| Formula | Symmetry | System | Functional | Remark | Result |
|---|---|---|---|---|---|
| C54 TiSi$_2$ (100) surface | - | film 3.6 angstroms in thickness | GGA-PBEsol | - | mean NN distance 2.453 Å; slab thickness between the outermost nuclei 2.224 Å; closest atom–atom distance 2.440 Å |
| MoWS$_3$Se | No. 6 | nanosheet, 1L | PBE+D3(BJ) | - | mean NN distance 2.425 Å; height difference Δz between the highest and lowest atoms 3.302 Å; length of lattice vector a 3.185 Å; unit cell dimension b 5.516 Å |
| HfBaTe$_3$ (100) surface | No. 62 | film 8.0 angstroms in thickness | GGA-PBEsol | - | mean NN distance 2.879 Å; slab thickness between the outermost nuclei 6.986 Å; closest atom–atom distance 2.650 Å |
| CoHfSi (110) surface | No. 216 | film 10.1 angstroms in thickness | GGA-PBEsol | - | mean NN distance 2.383 Å; slab thickness between the outermost nuclei 8.102 Å; closest atom–atom distance 2.317 Å |
| AlTaO4 | I41md | (110) surface, 4.6 Å film | GGA-PBE | - | mean NN distance 1.848 Å; slab thickness between the outermost nuclei 4.254 Å; closest atom–atom distance 1.828 Å |
| Al$_3$BP$_4$ | - | nanosheet | GGA-PBEsol | - | mean NN distance 2.057 Å; height difference Δz between the highest and lowest atoms 0.000 Å; length of lattice vector a 7.487 Å; mean nearest-neighbour (NN) distance of boron for a coordination number of 3 1.922 Å; mean nearest-neighbour (NN) distance of aluminum for a coordination number of 3 2.249 Å |
| AlGaS$_3$ (001) surface | No. 12 | film 6.9 angstroms in thickness | GGA-PBE | - | mean NN distance 2.271 Å; slab thickness between the outermost nuclei 5.571 Å; closest atom–atom distance 2.248 Å |
| ordered In$_2$S$_{2.5}$Se$_{0.5}$ (100) surface | No. 5 | film 19.5 angstroms in thickness | GGA-PBE | - | mean NN distance 2.577 Å; slab thickness between the outermost nuclei 17.69 Å; closest atom–atom distance 2.502 Å |
| ordered Cd$_{0.5}$Zn$_{0.5}$Se (11-20) surface | No. 160 | film 4.2 angstroms in thickness | GGA-PBE | - | mean NN distance 2.454 Å; slab thickness between the outermost nuclei 2.709 Å; closest atom–atom distance 2.398 Å |
| NiPtSi$_2$ (110) surface | No. 99 | film 4.6 angstroms in thickness | r²SCAN | - | mean NN distance 2.330 Å; slab thickness between the outermost nuclei 2.607 Å; closest atom–atom distance 2.273 Å |
| TaW$_2$ (10-10) surface | No. 164 | film 11.8 angstroms in thickness | GGA-PBE | - | mean NN distance 2.667 Å; slab thickness between the outermost nuclei 10.13 Å; closest atom–atom distance 2.550 Å |
| beta-tin Si (001) surface | No. 141 | film 4.6 angstroms in thickness | GGA-PBEsol | - | mean NN distance 2.409 Å; slab thickness between the outermost nuclei 2.761 Å; closest atom–atom distance 2.373 Å |
| cubic PdSe$_2$ (001) surface | - | film 9.4 angstroms in thickness | GGA-PBE | - | mean NN distance 2.474 Å; slab thickness between the outermost nuclei 7.880 Å; closest atom–atom distance 2.401 Å |
| NiCoSi$_4$ (100) surface | No. 12 | film 18.6 angstroms in thickness | GGA-PBE | - | mean NN distance 2.304 Å; slab thickness between the outermost nuclei 16.91 Å; closest atom–atom distance 2.276 Å |
| ordered Hg$_{0.8}$Zn$_{0.2}$S (11-20) surface | No. 160 | film 4.2 angstroms in thickness | GGA-PBE | - | mean NN distance 2.431 Å; slab thickness between the outermost nuclei 2.534 Å; closest atom–atom distance 2.267 Å |
| ScYN$_2$ (110) surface | No. 123 | film 11.8 angstroms in thickness | GGA-PBE | - | mean NN distance 2.279 Å; slab thickness between the outermost nuclei 9.548 Å; closest atom–atom distance 2.157 Å |
| ferroselite (FeSe$_2$) | - | (100) facet, film 4.7 angstroms in thickness | LDA | doubtful | mean NN distance 2.196 Å; slab thickness between the outermost nuclei 4.505 Å; closest atom–atom distance 2.178 Å |
| bcc Fe (111) surface | - | film 8.1 angstroms in thickness | GGA-PBEsol | - | mean NN distance 2.351 Å; slab thickness between the outermost nuclei 7.050 Å; closest atom–atom distance 2.321 Å |
| AlAuMn$_2$ (110) surface | No. 47 | film 4.5 angstroms in thickness | GGA-PBEsol | - | mean NN distance 2.643 Å; slab thickness between the outermost nuclei 2.468 Å; closest atom–atom distance 2.609 Å |
| rutile RuO$_2$ | - | - | GGA-PBEsol | doubtful | mean NN distance 1.933 Å |
| D019 Co$_3$W (0001) surface | - | film 4.1 angstroms in thickness | GGA-PBE | - | mean NN distance 2.390 Å; slab thickness between the outermost nuclei 2.034 Å; closest atom–atom distance 2.390 Å |
| ZrSeTe | No. 156 | nanosheet, 1L | PBE+D3(BJ) | - | mean NN distance 2.755 Å; height difference Δz between the highest and lowest atoms 3.406 Å; length of lattice vector a 3.830 Å |
| Hg$_3$Li (0001) surface | No. 194 | film 9.6 angstroms in thickness | r²SCAN | doubtful | mean NN distance 2.994 Å; closest atom–atom distance 2.892 Å |
| NbS | P-6m2 | (11-20) surface, 4.9 Å film | r²SCAN | - | mean NN distance 2.495 Å; slab thickness between the outermost nuclei 3.766 Å; closest atom–atom distance 2.468 Å |